Computed values

formula  space group  case  method  remark  result
Si(111), with one F on each top Si atom  -  etch step (*Si)3Si• + C2F6(g) → (*Si)3SiF + CF3(CF2)(g) (the dangling bond taking F from C2F6), 1.15 nm² cell  r2SCAN+rVV10  -  Si-F distance at the transition state (a bond that the reaction forms) 1.98 Å; F-C distance at the transition state (a bond that the reaction breaks) 1.70 Å; lower bound on the transition state's imaginary frequency 659 cm-1
Mo(110)-(2×1)-O (θ = 1/2, 3-fold hollow sites)  -  intact adsorbed HF, adsorbed at a surface density of 0.89 × 10¹⁴ per cm²  r2SCAN on r2SCAN+rVV10 geometries  at best metastable, as a reacted form is lower  work function with the adsorbate 5.07 eV
wurtzite GaN  P6_3mc, no. 186  Mo interstitial, total magnetic moment 3 μB for q = +3 and 2 μB for q = +2  DD-r2SCAN + one-dimensional multiphonon theory with HSE06 coupling  the repulsion is overstated; such values missed their lab check badly, and real capture can be far faster  direct multiphonon capture cross-section at 300 K (hole capture at charge +2) 4.7e-24 cm²
InGaZnO4  P2/m, no. 10  Ga-on-Zn antisite defect next to a N-for-O substitution, Ga and Zn ordered in rows, charge +1, spin 1/2, on the O site with 2 Ga and 2 Zn at a mean 2.03 Å, about Cs symmetry, nucleus: O with 2 Ga at 1.89 to 2.17 Å and 2 Zn at 1.96 to 1.99 Å, 2.79 Å from the atom with the most spin, mean of 2 alike  HSE06  -  principal ¹⁷O hyperfine value (smallest in size) -5.70 MHz; principal ¹⁷O hyperfine value (middle in size) -5.90 MHz; principal ¹⁷O hyperfine value (largest in size) -22.4 MHz; core-polarization part of the isotropic ¹⁷O hyperfine coupling 4.25 MHz
surface reaction CH2CO_ads → CH2C_ads + O_ads on single-crystal Ru(10-11)  -  -  rev-vdW-DF2  -  C-O distance in the transition state (breaking bond) 1.97 Å; magnitude of the transition state's imaginary frequency (rigid slab) 464 cm-1; net Bader charge on the adsorbate in the transition state -1.04 e; zero-point correction to the forward barrier -0.07 eV
4H-SiC  -  N-for-C substitution next to an O interstitial, 4H, q = -1, Cs symmetry  PBEsol at r2SCAN's lattice  further local modes may be missing  mean distance from O to 2 Si neighbours (for the defect's O) 1.695 Å; mean distance from N to 2 Si neighbours (for the defect's N) 1.780 Å
Cu (111), bare  -  reaction Hf(OtBu)4 → Hf(OtBu)3* + OtBu* (Hf(OtBu)4 = tetrakis(tert-butoxo)hafnium) at a full inhibitor layer of pyridine (bound by pyridine → C5H4N* + ½ H2; 4.7 per nm²), 1.48 nm² supercell  rev-vdW-DF2//r2SCAN+rVV10  not checked against measurements; a surface atom is drawn up, over an unknown barrier; from a constrained structure, not a true saddle  transition-state energy (relative to the separated reactants) 3.37 eV; activation barrier (from the adsorbed state) 4.10 eV; shift of the transition-state energy by the inhibitor (inhibited less uninhibited surface, each at its best site) 3.72 eV
amorphous SiO2 with 4.1 OH per 100 Å² of surface  -  reaction C2H5O* + H2 → EtOH + H* at a full inhibitor layer of ethanol (bound by EtOH + OH* → C2H5O* + H2O; 3.4 per nm²), 1.45 nm² slab cell, gas phase at 10 Pa  transition-state theory on rev-vdW-DF2//r2SCAN+rVV10  r2SCAN+rVV10 missed its lab check on layers' densities and losses; one patch of a glass that a learned potential made; the saddle covers only part of the step; the slab has a lower form  Arrhenius activation energy of the reaction from the adsorbed state (250 °C) 2.20 eV; log10 of the rate constant of the reaction from the adsorbed state in s⁻¹ (250 °C) -11.1; log10 of the reverse rate constant in s⁻¹ (250 °C) 0.6; log10 of the reaction probability per collision (250 °C) -23.1
amorphous oxide with a metal composition of In:Ga:Zn = 1:3:2  -  O atom (bonded to 2 Ga and 1 Zn at 1.84 to 2.05 Å), pristine, quenched model 4  r2SCAN  such values missed their lab check; a learned potential made the glass  quadrupole coupling C_Q of ¹⁷O 6.44 MHz; field-gradient asymmetry η 0.23
m-HfO2(-111), clean surface  -  ligand transfer O* + CF4 → O-CF3* + F*, which hands F to a top Hf atom (originally bonded to 6 O), 1.31 nm² surface cell  r2SCAN+rVV10  not checked against measurements  activation barrier (from the adsorbed state) 2.00 eV; transition-state energy (relative to the separated reactants) 1.57 eV; reverse barrier 3.79 eV; overall barrier (largest rise from any state to a later one) 2.00 eV
SiMe3Cl adsorbed on bare β-Si3N4(0001)  -  molecular adsorbate, areal density 0.67 nm⁻²  RPA+rSE@PBEsol//r2SCAN+rVV10  not checked against measurements; the surface is metastable, as it has a lower form; at best metastable, as a reacted form is lower in r2SCAN+rVV10  adsorption energy (negative if bound) -1.17 eV
gaseous SiH(OEt)  -  name: ethoxohydridosilicon  ωB97X-D3(BJ)  -  Si-H distance (center to ligand) 1.545 Å; Si-O distance 1.639 Å; H-Si-O angle 97 degrees